{"compound": "PtSe4", "space_group": "P21/c", "system": "sheet, 1 layer", "method": "DFT (LDA)", "electronic density of states near the Fermi level (within about 0.2 eV) [states/eV per atom]": 0.470}
{"compound": "In3Ga3Al4P6Sb4", "space_group": "No. 8", "method": "PET-OMat-S (machine-learned potential)", "E_f [eV/atom]": -0.23}
{"compound": "Ni3Sb2As2", "space_group": "No. 14", "system": "(010) face, 15.9 Å thick layer", "method": "r2SCAN+rVV10", "work function Φ [eV]": 4.83}
{"compound": "Y2TeS", "space_group": "No. 194", "system": "neutral S vacancy, periodic cell with 32 atoms", "method": "DFT (r2SCAN)", "electronic density of states near the Fermi level (within about 0.4 eV) [states/eV per atom]": 0.427}
{"compound": "MgZnPt3Si", "space_group": "No. 160", "method": "rev-vdW-DF2", "electronic density of states near the Fermi level (within about 0.4 eV) [states/eV per atom]": 0.253}
{"compound": "NbNi2Si2", "space_group": "No. 139", "system": "(100) face, 3.6 Å thick layer", "method": "DFT (r2SCAN)", "surface formation energy [J m⁻²]": 2.43}
{"compound": "Mg8La", "space_group": "No. 139", "system": "(110) face, 13.6 Å thick layer", "method": "hybrid DFT (HSE06)", "electronic density of states near the Fermi level (within about 0.2 eV) [states/eV per atom]": 0.521}
{"compound": "ScPtAl", "space_group": "Pnma", "system": "(001) surface, 7.5 Å film", "method": "r2SCAN+SOC", "electronic density of states near the Fermi level (within about 0.2 eV) [states/eV per atom]": 0.562}